GGA-PBEsol predicts that Cu substituting for Mo at the coincidence interface of tetragonal MoSi2(110) with β-Si3N4(0001) (one solute atom per 0.53 nm², matched at 3:1 surface cells, rotated by 29.9°, Si3N4 strained by 3.1% and 2.8%) (remark: the same calculation in r2SCAN missed its lab check; an idealized interface, with no sites tried inside the Si3N4; the fracture surfaces are metastable) has a ΔW_sep per solute atom (Rice-Wang), solute on the MoSi2 fracture surface, negative for embrittlement of 0.19 eV.